DFT results

* ZnMnSnO<sub>4</sub> in P4<sub>1</sub>22: r2SCAN+U magnetic moment 0.00 μB/atom
* NaInTe<sub>2</sub> in I4/mcm: r2SCAN magnetic moment 0.00 μB/atom
* Ca<sub>4</sub>YTe<sub>5</sub> in I4/mmm: r2SCAN+rVV10 magnetic moment 0.00 μB/atom
* 6H-SrIrO3 in C2/c: r2SCAN magnetic moment 0.20 μB/atom